First-principles data

crystal, symmetry, method, remark, result
"cubic Ge(110) covered by cubic Li₂Se(110), coincidence cell 2", -, r2SCAN+rVV10 with HSE06 band edges, -, valence-band edge of Li₂Se above that of Ge -2.42 eV; conduction-band edge of Li₂Se above that of Ge 0.583 eV
CaRhIn₄, Pmma, r2SCAN, -, volume 23.0 A^3/atom
cubic YN(100) covered by hexagonal WSe₂(0001), -, r2SCAN+rVV10 with HSE06 band edges, -, valence-band edge of WSe₂ above that of YN -0.741 eV; conduction-band edge of WSe₂ above that of YN -0.391 eV
monoclinic La₂Si₂O₇(011) covered by cubic Si(110), -, r2SCAN+rVV10, -, separation work 0.953 J/m²; shortest interatomic distance across the interface 1.71 angstrom; interface dipole 2.91 eV
monoclinic As₂Te₃(201) covered by cubic YSb(100), -, r2SCAN+rVV10, this method failed a lab check: work of separation, separation work 0.408 J/m²
I4/mcm Nb5Si3(100) on P212121 ZnO2H2(101), -, r2SCAN+rVV10 with HSE06 band edges, this method failed a lab check: a barrier's change between two metals on one substrate, n-type barrier height 0.986 eV; p-type barrier height 3.94 eV
Ga₀.₅₆₂₅Al₀.₄₃₇₅As/Ga₀.₉₃₇₅Al₀.₀₆₂₅As heterojunction (substrate: GaAs(001)), -, HSE06 + SOC, -, conduction-band edge of Ga0.9375Al0.0625As above that of Ga0.5625Al0.4375As -0.326 eV; valence-band edge of Ga0.5625Al0.4375As above that of Ga0.9375Al0.0625As -0.216 eV; computed bandgap of Ga0.5625Al0.4375As 1.92 eV; computed bandgap of Ga0.9375Al0.0625As 1.37 eV
HfZrN2, P4/mmm, r2SCAN, -, total magnetic moment per atom 0.00 μB per atom
cubic Na₂S(111) covered by hexagonal Zn(0001), -, r2SCAN+rVV10, -, shortest interatomic distance across the interface 2.76 angstrom; interface dipole 2.46 eV
cubic SrTiO₃(100) covered by orthorhombic CaZrO₃(010), -, r2SCAN+rVV10, -, separation work 3.10 J/m²; shortest interatomic distance across the interface 1.92 angstrom; interface dipole -2.11 eV
orthorhombic NiSi(001) covered by cubic Sr₃SnO(100), -, r2SCAN+rVV10, -, separation work 2.05 J/m²; shortest interatomic distance across the interface 2.55 angstrom; junction contact potential -1.17 eV
Pb₀.₅Ba₀.₅HfO₃/Ba₀.₅Pb₀.₅Hf₀.₅Ti₀.₅O₃ heterojunction (substrate: BaHf₀.₂₅Ti₀.₇₅O₃(001)), -, a dielectric-dependent hybrid + SOC, -, valence-band edge of Pb0.5Ba0.5HfO3 above that of Ba0.5Pb0.5Hf0.5Ti0.5O3 -0.0184 eV; computed bandgap of Pb0.5Ba0.5HfO3 3.97 eV; computed bandgap of Ba₀.₅Pb₀.₅Hf₀.₅Ti₀.₅O₃ 3.58 eV
Fm-3m TiN(100) on P-3m1 Hf2N2S(0001), -, r2SCAN+rVV10 with HSE06 band edges, this method failed a lab check: a barrier's change between two metals on one substrate, n-type barrier height 0.0567 eV; p-type barrier height 1.69 eV
tetragonal CdZnTe₂(112) [zincblende (110)] covered by trigonal SnS₂(0001), -, r2SCAN+rVV10 with HSE06 band edges, -, valence-band edge of SnS₂ above that of CdZnTe₂ -1.82 eV; conduction-band edge of SnS₂ above that of CdZnTe₂ -1.07 eV
tetragonal SnO₂(100) covered by orthorhombic Cs₂P₃(001), -, r2SCAN+rVV10 with HSE06 band edges, -, valence-band edge of Cs₂P₃ above that of SnO₂ 3.27 eV; conduction-band edge of Cs₂P₃ above that of SnO₂ 1.81 eV
orthorhombic FeAs₂(010) covered by orthorhombic Ca₂Al₂O₅(010), -, r2SCAN+rVV10 with HSE06 band edges, -, valence-band edge of Ca₂Al₂O₅ above that of FeAs₂ -1.53 eV; conduction-band edge of Ca₂Al₂O₅ above that of FeAs₂ 2.43 eV